Formula	Case	Theory	Remark	¹¹¹Cd isotropic hyperfine coupling constant [MHz]	Axial hyperfine parameter b of ¹¹¹Cd (defined by A∥ = a + 2b) [MHz]
gallium nitride GaN	Cd at the Ga position adjacent to In at the Ga position, charge +1, spin 1, about C1 symmetry, nucleus: Cd with 4 N at 2.11 to 2.20 Å, part of the defect, 2.19 Å from the atom with the most spin	hybrid DFT (HSE06)	the isotropic part lacks core polarization	458	21.2
α-quartz SiO$_2$	Cd at the Si position, charge +1, spin 3/2, about C1 symmetry, nucleus: Cd with 5 O at 2.02 to 2.49 Å, part of the defect, 3.08 Å from the atom with the most spin	DD-PBE0 on HSE06 geometries	a lower, rearranged state exists; the isotropic part lacks core polarization	38.7	1.27